Calculated properties

| Formula | Symmetry | Theory | Remark | Result |
|---|---|---|---|---|
| ordered Pd3In1.5Ga0.5 | P21/m, monoclinic | r²SCAN | - | ΔH_f -0.56 eV/atom |
| Ba2Sb2Sr | P21/c, monoclinic | r2SCAN+rVV10 | - | ⟨V_Bader⟩(Ba) 33.7 Å3; ⟨V_Bader⟩(Sr) 22.7 Å3; ⟨V_Bader⟩(Sb) 64.0 Å3 |
| CsCl-type TcV | - | r²SCAN | metallic, and in good metals electrons carry most of the heat | B/G ratio 2.00; speed of longitudinal sound waves 7.08 km s⁻¹; transverse sound velocity 3.88 km s⁻¹; average sound velocity 4.33 km s⁻¹; Debye temperature θ_D 540 K; κ_ph,min 1.5 W/m·K |
| Ti2MoNi | P4/mmm | r²SCAN | - | absorptive part of the interband relative permittivity at 0.5 eV 70; absorptive part of the interband relative permittivity at 0.75 eV 49; absorptive part of the interband relative permittivity at 1 eV 40; absorptive part of the interband relative permittivity at 1.25 eV 36; absorptive part of the interband relative permittivity at 1.5 eV 32; absorptive part of the interband relative permittivity at 2 eV 36 |
| NbNiRhTa | P4mm, tetragonal | r²SCAN | - | absorptive part of the interband relative permittivity at 3 eV 20; absorptive part of the interband relative permittivity at 5 eV 13 |
| AgBaInSn2 | I-4m2, tetragonal | r²SCAN | - | ΔH_f -0.43 eV/atom |
| AsBiSb2Sr6 | P21/c, monoclinic | r2SCAN+rVV10 | - | EFG tensor eigenvalue V_zz for Bi 24.0 ×10²¹ V/m²; η_Q(Bi) 0.59; Bi quadrupolar coupling constant C_Q (absolute value) 244 MHz; position of the highest-frequency peak in the bismuth NQR spectrum 39.5 MHz; EFG tensor eigenvalue V_zz for Sb -6.57 ×10²¹ V/m²; η_Q(Sb) 0.57 |
| BaCo2(PO4)2·H2O | C2, monoclinic | r2SCAN+U | - | magnetic moment per atom 0.00 Bohr magnetons per atom |
| GaIn8Sn6 | R-3, rhombohedral | r²SCAN | - | total DOS at the Fermi energy calculated with SOC 0.40 per eV per atom |
| BaNbSe4Tl | P21/m, monoclinic | r2SCAN+rVV10 | - | distance to the convex hull 14 meV atom⁻¹; E_coh per atom 4.40 eV/atom; calculated density 5.52 g/cm³; DFT+SOC formation energy -1.209 eV/atom |
| Ba2Cu3O6Sr | P4/mmm, tetragonal | r2SCAN+U | - | ħω_p 1.95 eV; √⟨v_F²⟩ 2.39 ×10⁵ m/s; ρλ 35.6 ×10⁻¹⁶ Ω m²; minimum plasma frequency 0.11 eV; largest principal plasma frequency 2.38 eV; resistivity–mean free path product along the best axis 23.8 ×10⁻¹⁶ Ω m² |
| Cl8KSn2V | P-1, triclinic | r2SCAN+U+rVV10 shifted to the HSE06 gap | - | refractive index n (λ → ∞) 1.95; electronic contribution to the dielectric constant 3.81; refractive index at 589 nm 2.02; optical birefringence (λ → ∞) 0.080; Δn at 589 nm 0.103; energy at which direct absorption first reaches 1 per micrometre 2.95 eV |
| Hf2CoRh | P4/mmm | r²SCAN | - | absorption cross section per unit volume of a small sphere in water from 400 to 700 nm 14 μm²/μm³; absorption cross section per unit volume of a small sphere in water from 700 to 1350 nm 7.9 μm²/μm³ |
| Cl5K2LiPu | Cmc21, orthorhombic | r2SCAN+U | - | distance to the convex hull 13 meV atom⁻¹; calculated density 3.37 g/cm³ |
| O8TlV4 | Cm, monoclinic | r2SCAN+U | - | magnetization 0.39 T |
| CeK3O9Pu2 | Cm, monoclinic | r²SCAN | - | hole effective density of states (Nv) at room temperature 6.1e+20 cm⁻³; energy offset ΔE to the next same-spin valence band 0.22 eV; ΔE to VB top of opposite spin 1.12 eV |